DFT results

We ran transition-state theory on optB88-vdW//r2SCAN+rVV10 on the reaction Ru(acac)2(CO)2 → Ru(acac)2(CO)* + CO (Ru(acac)2(CO)2 = bis(acetylacetonato)dicarbonylruthenium) at a full inhibitor layer of acetic acid (bound by AcOH + OH* → C2H3O2* + H2O; 0.7 per nm²) on methylated amorphous SiO2 (a model of SiOCH), with 2.8 Si-CH3 and 1.4 OH per nm² (1.45 nm² cell, gas at 10 Pa) (remark: not checked against measurements; crowded by its periodic images; one patch of a glass that a learned potential made; the slab may have a lower form; with estimated vibrations) and found that its log10 of the forward rate constant from the adsorbed state (s⁻¹) at 250 °C is -9.0.
When the reaction [C2H5O]* + Ru(tmm)(CO)3 → [C2H5O]Ru(tmm)(CO)2* + CO (Ru(tmm)(CO)3 = tricarbonyl(trimethylenemethane)ruthenium) at a full inhibitor layer of ethanol (bound by EtOH + OH* → C2H5O* + H2O; 5.7 per nm²), less one molecule per cell, on wurtzite CoO(0001) with 5.7 bridging OH per nm² (a model of cobalt's native oxide) (1.40 nm² cell, gas at 10 Pa) is calculated with transition-state theory on optB88-vdW//r2SCAN+rVV10 (remark: not checked against measurements; from a constrained structure, not a true saddle; other bonds change too; this method nearly closes the oxide's gap; with estimated vibrations), the log10 of the forward rate constant from the adsorbed state (s⁻¹) at 250 °C is -17.5.